First-principles data

Q: What does r2SCAN+rVV10 give for Mn3O6Tl in C2/m, No. 12?
A: The shear modulus is 24 GPa and the Young modulus is 64 GPa.